{"formula": "cyclo[CH(SiI)CHCHCHCH] adsorbed on Si/Ti-terminated C54-TiSi2(131) (axes a < b < c)", "xc": "rev-vdW-DF2", "Si-C bond length within the adsorbate [Å]": 1.94, "longest C-C bond length within the adsorbate [Å]": 1.57}